Calculations on Cl on O's site next to La on Al's site in α-Al2O3 (R-3c) (charge 0, spin 1/2, about C1 symmetry, nucleus: Cl with 3 Al at 2.13 to 2.25 Å and 1 La at 2.61 Å, part of the defect, 2.61 Å from the atom with the most spin) with PBEsol on HSE06 geometries (remark: this charge is never the stable one; the sign means little, as η is near 1) yield a quadrupolar coupling constant C_Q of chlorine-35 of 15.6 MHz.